Simulation summary

Within PET-OMAD-S (machine-learned potential), PtW3 [No. 223] (+1% isotropic strain within the (001) plane) is found to have an energy relative to the unstrained cell of 5.830 meV/atom and a mean in-plane stress, positive in tension of 5.921 GPa.
RhFeLa2Ge4 [No. 38] (+1.5% isotropic strain within the (010) plane) was studied in DFT (PBEsol), where its energy relative to the unstrained cell equals 4.587 meV/atom and its mean in-plane stress, positive in tension equals 2.608 GPa.
Within PET-MAD-S 1.6 (machine-learned potential), CoTa2 [No. 140] (+1% isotropic strain within the (110) plane) is found to have an energy relative to the unstrained cell of 2.934 meV/atom and a mean in-plane stress, positive in tension of 2.959 GPa.
W5Ge3 [No. 140] ([100]–[001] shear strain: +4.5%) was studied in CHGNet 0.3.0 (machine-learned potential), where its energy relative to the unstrained cell equals 2.932 meV/atom and its shear stress equals 1.431 GPa.
Within MACE-MPA-0 (machine-learned potential), Ag3Ni4Co [No. 99] (-1.5% isotropic strain within the (100) plane) is found to have an energy relative to the unstrained cell of 3.289 meV/atom and a mean in-plane stress, positive in tension of -2.662 GPa.
CH3N3O2S [P-1] (+3% uniaxial strain along [001], other dimensions held) was studied in r2SCAN+D3(BJ), where its energy relative to the unstrained cell equals 0.537 meV/atom and its uniaxial stress, positive in tension equals 0.488 GPa.
Within GFN1-xTB (tight binding), ordered In0.5Ga0.5P [No. 156] (-4.5% (0001) biaxial strain, out-of-plane dimension fixed) is found to have an energy relative to the unstrained cell of 56.21 meV/atom and a mean in-plane stress, positive in tension of -9.166 GPa.
Ga4Ag3PdSrBa [No. 24] (uniaxial [001] strain of +4.5%, laterally clamped) was studied in PET-MAD-S 1.6 (machine-learned potential), where its energy relative to the unstrained cell equals 10.18 meV/atom and its uniaxial stress, positive in tension equals 2.935 GPa.
Within DFT (PBEsol), η-Sn4Au [No. 68] (uniaxial [010] strain of +3%, laterally clamped) (remark: doubtful) is found to have an energy relative to the unstrained cell of 5.202 meV/atom.
Within MACE-MPA-0 (machine-learned potential), Zn2SbTi3O8 [No. 166] (+2% isotropic strain within the (10-10) plane) is found to have an energy relative to the unstrained cell of 5.152 meV/atom and a mean in-plane stress, positive in tension of 3.342 GPa.
MoRb4S4 [No. 215] ([110]–[001] shear strain: +2.4%) was studied in SevenNet-l3i5 (machine-learned potential), where its energy relative to the unstrained cell equals 0.223 meV/atom and its shear stress equals 0.087 GPa.
Within Stillinger-Weber (force field), ZnSe [P63mc] (-1.6% uniaxial strain along [11-20]) is found to have an energy relative to the unstrained cell of 1.292 meV/atom and a uniaxial stress, positive in tension of -1.131 GPa.
ordered CuGa0.5Al0.5Se2 [No. 39] (+2.4% isotropic strain within the (001) plane) was studied in DFT (PBEsol), where its energy relative to the unstrained cell equals 5.670 meV/atom and its mean in-plane stress, positive in tension equals 1.737 GPa.
BiIn [No. 129] (+2.4% isotropic strain within the (110) plane) was studied in mBEEF (remark: doubtful), where its energy relative to the unstrained cell equals 4.519 meV/atom.
Al5GaCo6 [No. 65] (-0.5% isotropic strain within the (001) plane) was studied in SevenNet-0 (machine-learned potential), where its energy relative to the unstrained cell equals 0.339 meV/atom and its mean in-plane stress, positive in tension equals -0.909 GPa.
Within MEAM (force field), Pt7Cu [Fm-3m] (+2% biaxial strain in the (001) plane) is found to have an energy relative to the unstrained cell of 7.500 meV/atom and a mean in-plane stress, positive in tension of 3.855 GPa.
Within PET-OMAD-S (machine-learned potential), ordered Sn0.6Si0.4 [No. 160] ([11-20] axis strained uniaxially by -0.8%) is found to have an energy relative to the unstrained cell of 0.408 meV/atom and a uniaxial stress, positive in tension of -0.560 GPa.
ordered AlP0.5As0.5 [No. 31] (uniaxial [010] strain of +2.4%, laterally clamped) was studied in MACE-MPA-0 (machine-learned potential), where its energy relative to the unstrained cell equals 5.595 meV/atom and its uniaxial stress, positive in tension equals 3.361 GPa.
Zr2La2O7 [No. 12] (+3% (001) biaxial strain, out-of-plane dimension fixed) was studied in DFT (PBEsol), where its energy relative to the unstrained cell equals 24.28 meV/atom and its mean in-plane stress, positive in tension equals 7.043 GPa.
Within optPBE-vdW, PtZrSi [No. 62] ([100] axis strained uniaxially by +2.4%) is found to have an energy relative to the unstrained cell of 5.612 meV/atom and a uniaxial stress, positive in tension of 4.391 GPa.
moganite (SiO2) ([100] axis strained uniaxially by +3%) was studied in DFT (PBEsol), where its energy relative to the unstrained cell equals 1.727 meV/atom and its uniaxial stress, positive in tension equals 1.844 GPa.
Cd4Hg2S3Se3 [No. 156] (+0.8% isotropic strain within the (0001) plane) was studied in DFT (PBEsol), where its energy relative to the unstrained cell equals 0.804 meV/atom and its mean in-plane stress, positive in tension equals 0.712 GPa.
AlAu6La2 [No. 164] ([0001] axis strained uniaxially by -1.6%) was studied in r2SCAN meta-GGA (remark: doubtful), where its energy relative to the unstrained cell equals 1.088 meV/atom.
Sr3Al3Si2SbO14 [P321] (+1.5% biaxial strain in the (0001) plane, other dimensions held) was studied in r2SCAN meta-GGA, where its energy relative to the unstrained cell equals 3.813 meV/atom and its mean in-plane stress, positive in tension equals 3.490 GPa.